crystal & space group & system & method & remark & isotropic hyperfine coupling constant of ¹⁷⁷Hf [MHz] & dipolar ¹⁷⁷Hf hyperfine coupling constant T (A∥ = a_iso + 2T) [MHz] \\
\hline
monoclinic HfO2 & P21/c, monoclinic & W substituting for Hf, charge -1, spin 3/2, about C1 symmetry, nucleus: Hf with 7 O at 2.04 to 2.24 Å, 3.15 Å from the atom with the most spin & HSE & hardly checked against measurements for such a metal; the isotropic part lacks core polarization & 7.39 & 0.17 \\
ordered Hf0.5Zr0.5O2 & Pc, monoclinic & Ga substituting for Hf, polar orthorhombic phase, Hf and Zr in alternate (001) planes, charge 0, spin 1/2, about C1 symmetry, nucleus: Hf with 7 O at 2.02 to 2.36 Å, 2.36 Å from the atom with the most spin & r2SCAN on HSE06 geometries & a lower, rearranged state exists; the isotropic part lacks core polarization & -12.7 & -0.39 \\